Calculated properties

Within r2SCAN, monoclinic Y2Ni2Al3 (C2/m) is found to have a C11 of 134 GPa, a C12 of 76.2 GPa, a C13 of 57.0 GPa, a C22 of 170 GPa, a C23 of 75.0 GPa and a C33 of 172 GPa.
Within r2SCAN, hexagonal Hf2TaMn3 (P63/mmc) is found to have a C11 of 236 GPa, a C12 of 81.5 GPa, a C13 of 43.0 GPa, a C33 of 179 GPa and a C44 of 63.0 GPa.
Within r2SCAN+U, monoclinic Sr7Mn4O12 (P21/c) is found to have a C46 of 2.9 GPa.
orthorhombic K2SnO2 (P212121) was studied in r2SCAN, where its C44 equals 16.2 GPa, its C55 equals 12.1 GPa and its C66 equals 21.4 GPa.